Computed values

| Formula | Method | Smallest bond length between C of the adsorbate and Ni of the surface [Å] | Smallest bond length between O of the adsorbate and Ni of the surface [Å] | max. C-C bond length (adsorbate) [Å] | r(C–H) within the adsorbate [Å] | r(C–O) within the adsorbate [Å] |
|---|---|---|---|---|---|---|
| CH3C(C)O adsorbed on Ni(111) | rev-vdW-DF2 | 1.84 | 2.00 | 1.49 | 1.10 | 1.28 |